First-principles data

Within r²SCAN, the barium magnesium aluminum silicide BaMgAlSi₂ (space group I4̄m2) is found to have a D(EF) of 0.39 per eV per atom. Within r²SCAN, Sc₃P₂Se (space group P6₃/mmc) is found to have a D(EF) of 0.25 per eV per atom. the scandium ruthenium aluminum germanide Sc₂RuAl₄Ge₂ (space group I4/mmm) was studied in r²SCAN, where its D(EF) equals 0.41 per eV per atom. intermetallic Sr₂MgZn₃Sn₄ (space group P4̄m2) was studied in r²SCAN, where its D(EF) equals 0.22 per eV per atom.